Computed values

With r2SCAN, we obtain for an In DB (neighbors: 2 As, 1 O) near the HfO2/InAs(001) interface (In-terminated InAs) (0.3 Å into the InAs from interface 1, the upper cation-terminated (001) face of InAs against HfO2, total charge +1, reaction: In-H + H in a bond of the channel → bare In + H2) (remark: one path at one site in one model; the bonds that change differ from those named; not checked against measurements) a reactant-state energy relative to the separated neutral dangling bond, H2 gas molecule and hole at the top of the InAs valence band of -0.44 eV, an activated-complex energy relative to an isolated uncharged dangling bond, H2 in vacuum and a hole at the InAs valence-band top of 0.30 eV and a product-state energy referenced to the neutral dangling bond alone, gaseous H2 and a hole at the valence band edge of InAs of -0.62 eV.
Calculations on a Cl atom (bonded to 3 Zn of the surface) of the adsorbed product of the step MoO2Cl* → MoO2* + Cl* (earlier: MoO2Cl2 dissociates at its bond to Cl) on pristine wurtzite ZnO(10-10) (areal coverage of 0.75 per square nanometer) with r2SCAN on r2SCAN+rVV10 geometries (remark: the product may have lower forms) yield a Bader effective charge of chlorine in the ground state of -0.62 e, a Bader charge of Cl with the core hole (hole charge included) of 0.03 e and a core-hole-induced increase in the adsorbate's Bader electron count (overestimates CT) of 0.30.
With r2SCAN+rVV10//rev-vdW-DF2, we obtain for the surface reaction MoCl2_ads → MoCl_ads + Cl_ads on single-crystal Mo(111) (remark: this method puts whole depositions too far uphill) a ΔE_rxn (species adsorbed separately) of -0.07 eV.
With HSE06 ΔSCF on r2SCAN geometries, we obtain for the H–O complex (H_i–O_i) in α-aluminium oxide (charge +1, atom: Al with 6 O at 1.76 to 2.29 Å, 2.1 Å from the defect) (remark: such values missed their lab check, which had only other elements) an Al 2p XPS chemical shift relative to the defect-free host of 0.73 eV.